Calculated properties

[r²SCAN] InGaZnO₄ in the amorphous phase, O atom (neighbours Ga at 2.02 Å (which has 5 O), In at 2.08 Å (5 O), In at 2.10 Å (5 O), Zn at 2.40 Å (5 O); 2.55 Å from the defect) at an O vacancy with one H 2.2 Å away (charge -1; as H on metal; the missing O was bonded to 1 In, 1 Ga and 1 Zn; the metals nearest to the vacant site are In at 1.6 Å, Ga at 1.7 Å, Zn at 2.5 Å, Zn at 2.7 Å and Ga at 3.7 Å) (remark: not checked against measurements; a learned potential made the glass; metals trap two of the electrons, and in HSE06 such forms are almost never as stable as charge +1; without the cell's charged background, about 0.2 eV higher per unit of positive charge; with the core hole its sign may differ): ΔEB(O 1s, initial state) with respect to the pristine-film O average = -0.24 eV, initial-state ΔBE(O 1s) vs. the same atom without the defect = -1.04 eV
[r²SCAN] α-Al₂O₃, C on the O site complexed with Zr on the Al site, lowest formation energy configuration for each q (remark: not checked against measurements): min eig(Pij), elastic dipole tensor, q = -1, EF − E_VBM = 0 (positive for expansion) = 18.1 eV, intermediate principal double-force moment of the defect (elastic dipole, positive = expansive), charge -1, Fermi level at the top of the valence band = 32.2 eV, largest principal value of the elastic dipole tensor in charge state -1 with the Fermi level at the VBM (positive for lattice expansion) = 35.1 eV
[ωB97M-V//r2SCAN+rVV10] Sn(NMe2)4 adsorbed on bare rutile TiO2(110), coverage 0.87 per nm², intact (remark: not checked against measurements; depends on the slab's thickness; at best metastable, as a reacted form is lower in r2SCAN+rVV10): adsorption energy E_ads (negative = exothermic) = -2.25 eV
[rev-vdW-DF2] a single Co adatom on graphene under 3% of biaxial tension (remark: the same calculation in r2SCAN+rVV10 missed its lab check on barriers): hopping barrier along the easiest diffusion direction = 0.496 eV
[r2SCAN+rVV10] a rearranged form of bare β-Si3N4(0001), after adsorbing 0.7 HF per nm², 1.50 nm² cell: avg. Bader partial charge, added F on 1 Si = -0.87 e, mean F-Si bond distance for added F coordinated to 1 Si = 1.583 Å
[HSE] ζ-Nb₂O₅, Co on the Nb site (remark: less sure for a partly filled d or f shell; an unsure finite-size correction; a charge may not be stable; the host's gap is unsure; this method missed its lab check): charge-state transition level (5+/4+) referenced to the VBM = 0.33 eV, charge-state transition level (5+/4+) under the CBM = 3.75 eV
[PBEsol on r2SCAN+rVV10 geometries] Ta/o-Hf₀.₅Zr₀.₅O₂/Ta stack in short circuit ((001)-oriented Pca2_1 film, (110)-oriented metal), 8 cation planes thick, ordered alloy, bcc Ta strained to fit the film, abrupt single-domain model, polarization counted from cubic fluorite, polarized from bottom to top, with one O moved from the film's outermost layer into the electrode at the top interface, one per 79 Å², neutral cell (remark: the same calculation in r2SCAN+rVV10 missed its lab check): energy with that O displaced into the electrode, relative to leaving it in place = 0.91 eV
[HSE06 on r2SCAN geometries] amorphous In-Ga-Zn oxide (In:Ga:Zn = 3:2:1), O atom (bonded to 1 Ga and 3 Zn at 1.85 to 2.17 Å), defect-free, quenched sample 6 (remark: such values missed their lab check; a learned potential made the glass): C_Q(¹⁷O) = 3.82 MHz
[r2SCAN+rVV10] Si(100)-(2×1), with one H on each dimer atom, etch step (*Si)2(*SiH)Si(OCH3) + HCl(g) → (*Si)2SiCl(OCH3) + *SiH2 (HCl breaking the Si-Si dimer bond), 1.18 nm² cell (remark: not checked against measurements): reactant adsorption energy (negative if bound) = -0.37 eV, reaction energy from separated reactants to product = -1.02 eV
[DD-RSH-CAM] ZrSiO4 (space group I41/amd), Ru on Zr's site: highest thermodynamically stable charge state = 2 e
[r²SCAN] indium gallium oxide (amorphous, 2 In per 1 Ga), In atom (bonded to 6 O; 3.02 Å from the defect) at an O vacancy holding two H (charge 0; as two H on metals; the missing O was bonded to 1 In and 2 Ga; nearest metals Ga at 1.9 Å, Ga at 2.0 Å, In at 2.5 Å, In at 3.1 Å and In at 3.3 Å) (remark: such values missed their lab check, which had only other elements; a learned potential made the glass; the sign means little, as η is near 1): nuclear quadrupole interaction constant C_Q(¹¹⁵In) = 216 MHz, quadrupole asymmetry parameter η = 0.94
[r²SCAN] substitutional Ti on the Si site with added H near the Si₄O₅N₂/Si(001) interface, 3.1 Å from interface 1 on the Si side (remark: one site in one model; the passivant doesn't stay bonded at the defect; includes a wider rearrangement of the stack; not checked against measurements): binding energy referenced to interstitial hydrogen 5.5 Å inside the silicon (positive when bound, Fermi level at the silicon valence band edge) = 0.71 eV
[RPBE molecular dynamics] GaN(0001), with three Cl for every four top Ga atoms, one impact of a neutral 15 eV Ar atom, incident along the normal, aimed at a point 0.1 Å from the highest atom, which is Cl, on a line that passes 0.13 Å from Cl 2.1 Å above the top and 0.40 Å from Ga at the top, slab at 0 K (remark: not checked against measurements; one trajectory, not a mean): Ar projectile depth at deepest penetration (from the topmost host atom, positive downward) = -3.52 Å, peak slab-atom recoil energy = 8.44 eV
[LAK] interstitial Cl in a stack of monoclinic HfO2(001) between Ti3AlC(001) electrodes, 1.9 Å from the electrode's outer plane at interface 1, 7.5×10¹³ per cm² (remark: one site in one model): number of electrons transferred from the defect to the electrode (Bader) = -0.67, net atomic charge of Cl from Bader analysis = -0.91 e
[rev-vdW-DF2] CH₂CHCH₂(ads) on (Al,Ir)-terminated IrAl(110) with preadsorbed Al (3.9 nm⁻²), in-plane cell area 1.02 nm² (remark: this method missed its lab check on clean surfaces): E_form using CH₄ gas and H₂ gas as references = 1.56 eV, shift in adsorption energy vs. the clean surface (positive if weaker) = -0.36 eV
[DD-PBE0 on HSE06 geometries] wurtzite AlN (space group P63mc), Hf on Al's site next to Hf on Al's site, charge +1, spin 1/2, about Cs symmetry, nucleus: Al with 4 N at 1.85 to 1.90 Å, 3.24 Å from the atom with the most spin (remark: the isotropic part lacks core polarization): ²⁷Al isotropic hyperfine coupling constant = 13.3 MHz, ²⁷Al anisotropic hyperfine constant b (A∥ = a + 2b) = 0.95 MHz
[r2SCAN+rVV10] O vacancy near the interface of amorphous SiO₂ on single-layer MoS₂, a-SiO₂ side, 3.2 Å from interface 2, site with 2 Si nearest neighbors (remark: one site in one model; one charge is only metastable; the same calculation in HSE06 missed its lab check): ε(+1/0) − E_VBM (monolayer MoS₂) = -1.10 eV
[r2SCAN-D4/SMD//B3LYP-D4] cleavage of the Si–Ge bond by aqueous OH⁻ in the Si(OH)₃-Ge(GeH₃)₃ cluster model of SiGe, 3 extra explicit H2O, [etchant] = 1 M, associative pathway (remark: this method missed its lab check; the change with temperature is unreliable; ωB97M-V's barriers for Ge and SiGe are far above those from measured etch rates): log10 of the per-bond transition state theory rate in s⁻¹ at 80 °C in 1 M etchant = 4.6
[harmonic transition-state theory on rev-vdW-DF2] reaction Si₃H₈* → SiH₃SiH₂SiH₂* + H* on Si-terminated NiSi₂(111) precovered with 7.8 CO per nm², in-plane cell area 1.15 nm² (remark: this method missed its lab check on clean surfaces' barriers; the surface itself rearranges; the layer rearranges into a lower form than its reference; an adsorbed state may be short-lived; the layer has a lower arrangement that the search missed; counts from the reactant's rearranged layer; the top may be too high, as its layer is in a higher form than the reactant's; the layer is metastable): log10 of the rate constant of the forward reaction in s⁻¹ at 200 °C = 4.2, log10 of the rate constant of the forward reaction in s⁻¹ at 300 °C = 5.4, log10 of the rate constant of the forward reaction in s⁻¹ at 400 °C = 6.3
[r2SCAN ΔSCF on r2SCAN+rVV10 geometries] Ru(0001), with a quarter layer of O in hcp hollows (2×2), N atom (in C4H11NSi; bonded to 2 C and Si, and to Ru of the surface) of reacted SiH3(NEt2) (split into C4H11NSi (on O and Ru) and 2 × H (on Ru)), coverage 0.99 per nm² (remark: its lab check passed, but had no case like this; other products may be lower): N 1s BE (vs. EF, one-point calibration to experiment) = 398.53 eV
[r2SCAN ΔSCF on r2SCAN+rVV10 geometries] clean (1̄11) face of ZrO₂ in the monoclinic phase, Br atom (in Br3Si; bonded to Si, and to Zr of the surface) of reacted SiBr4 (split into Br3Si (on O and Zr) and Br (on Zr)), coverage 0.75 × 10¹⁴ cm⁻² (remark: not checked against measurements; other products may be lower): Br 3d5/2 binding energy shift relative to Br bonded to Si in gas-phase SiBr₄ = -0.76 eV, initial-state contribution to the Br 3d5/2 core-level shift relative to Br bonded to Si in gas-phase SiBr₄ = 0.35 eV, screening contribution to the Br 3d5/2 binding energy shift with respect to Br bound to Si in gaseous SiBr₄ = -1.11 eV
[RPBE//r2SCAN+rVV10] Br-terminated Ge(111) (one Br per surface Ge atom), etch step (*Ge)3GeBr + Br2(g) → (*Ge)2GeBr2 + *GeBr (Br2 breaking the Ge-Ge back bond), simulation cell of 1.25 nm² (remark: not checked against measurements; other bonds change too): reaction energy from separated reactants to product = 0.17 eV
[HSE] sinoite (Si₂N₂O), B on the Si site complexed with a N-on-O antisite defect, charge +1, spin 1/2, about C1 symmetry, nucleus: N with 3 Si at 1.66 to 1.75 Å, 2.99 Å from the atom with the most spin: principal component of A(¹⁴N) with the smallest absolute value = 0.53 MHz, nitrogen-14 hyperfine interaction tensor eigenvalue with the middle absolute value = 0.66 MHz, ¹⁴N hyperfine A-tensor eigenvalue with the largest absolute value = 3.17 MHz, core spin-polarisation contribution to the ¹⁴N Fermi contact term = -0.72 MHz
[ωB97M-V/SMD//B3LYP-D4] first intermediate in the aqueous cleavage of the Si-H bond of Si(OSiH3)2(SiH3)-H (a cluster model of silicon's native oxide) by OH⁻ with N(CH3)4⁺, 3 further explicit waters, etchant at 1 mol/L, its parts already together, associative path; at this point: adduct: Wiberg index of the scissile Si–H bond to the leaving group = 0.82, q_IAO(central Si) = 1.21 e, net atomic charge of the leaving H from IAO population analysis = -0.23 e